First-principles data

r2SCAN gives HfTi2CN2 in #156 an electrical resistivity at 300 K of 25.8 uOhm cm.